First-principles data

Calculations on interstitial H in rutile TiO2 in P42/mnm (charge 0, spin 1/2, about C1 symmetry, nucleus: H with 1 O at 0.98 Å and 1 Ti at 2.39 Å, part of the defect, 2.5 Å from the atom with the most spin) with PBEsol on HSE06 geometries yield a ¹H isotropic hyperfine coupling constant of 0.00 MHz, a ¹H dipolar hyperfine coupling T (A∥ = a_iso + 2T) of 1.90 MHz and a net spin within the atom's Voronoi cell of 0.001 electrons.

With DD-r²SCAN, we obtain for an O monovacancy (V_O) in IGZO in P2/m (ordered cation arrangement, at the O site with 1 Ga and 3 In nearest neighbours, mean distance 2.15 Å, net magnetization 0 μB in charge state +2 and 1 μB in charge state +1, metastable structure in charge state +1) (remark: one charge is never the lowest (negative U); such barriers missed their lab check, and real ones can be far lower) an Eb,p (classical, CC diagram, q = +1 before capture) of 1.40 eV.

With r²SCAN+rVV10, we obtain for NMe3 adsorbed on Ru(0001), with a quarter layer of O in hcp hollows (2×2) (adsorbed without dissociation, 0.99/nm²) (remark: not checked against measurements) an adsorption energy, negative when adsorption is favourable of -1.52 eV.

With LC-ωPBE-D3(BJ)/SMD//B3LYP-D4, we obtain for the aqueous oxidation of the Si-Si bond of SiH2(OH)-Si(GeH3)3 (a cluster model of SiGe) by peracetic acid (stepwise oxidation mechanism, 3 additional explicit waters, etchant concentration 1 mol/L) (remark: this method missed its lab check; in ωB97M-V/SMD it lies below a neighboring minimum, so is no barrier from that side) a ΔG‡(TS1) relative to separated reactants (Si–O formation + 2 H transfers, 25 °C) of 60.8 kJ/mol.

Calculations on a Zr atom (in C6H18N3Zr; bonded to 3 N, and to 2 O of the surface) of the adsorbed product of the step O-H* + Zr(NMe2)4 → O-Zr(NMe2)3* + HNMe2 on hydroxylated (-111) face of monoclinic-phase ZrO2 bearing 4.5 bridging OH groups per square nanometer (adsorption density 0.75 nm⁻²) with PBEsol ΔSCF on r²SCAN+rVV10 geometries (remark: its lab check passed, but had no case like this; the product may have lower forms; less sure for a transition metal in a compound) yield a Zr 3d5/2 core-level shift with respect to the substrate line of -0.80 eV.

With RPBE on r²SCAN geometries, we obtain for vacancy-mediated Mo diffusion in ruthenium aluminide in Pm-3m (substitutional on the Al site, paired with an Al vacancy, chemical potentials limited by the elemental phases or spontaneous vacancy formation, competing compounds neglected) (remark: the same calculation in r2SCAN missed its lab check; the vacancy wasn't relaxed in its final electronic state; diffusion in real samples may be far faster) an activation energy for diffusion including vacancy formation in the ruthenium-rich limit of 5.97 eV and an activation energy for diffusion including vacancy formation in the aluminum-rich limit of 7.24 eV.

Calculations on a complex of As at a substitutional site and C at an interstitial site (As_Si–C_i) in silicon-I (charge -1, Cs symmetry, local vibrational mode: the 2nd highest of 2, mainly a stretch of As-C) with PBEsol at r²SCAN's lattice yield a vibrational wavenumber in the harmonic approximation using a cell with 64 sites and a single k point of 717 cm^-1.

Calculations on the tetragonal polymorph of HfO2 (P42/nmc) with silicon replacing 6.25% of the host cations (Hf30Si2O64 SQS supercell, one configuration, matched to the polar phase's (001) plane at -2% biaxial strain, own lowest-energy orientation) with r²SCAN+rVV10 (remark: this method missed its lab check; the tetragonal cell is distorted, and is tetragonal only on average) yield an energy relative to the polar o-phase (Pca2_1) film of -27.4 meV per formula unit.